DFT results

With r2SCAN+D3(BJ), we obtain for Rb2IF (space group P4/mmm) (remark: doubtful: it includes the strain energy of another functional's geometry) an energy of mixing from RbI and RbF in the Fm-3m structure of 283.0 meV/atom.
With r2SCAN+D3(BJ), we obtain for Rb4IF3 (space group Pm-3m) (remark: doubtful: it includes the strain energy of another functional's geometry) an energy of mixing from RbI and RbF in the Fm-3m structure of 306.2 meV/atom.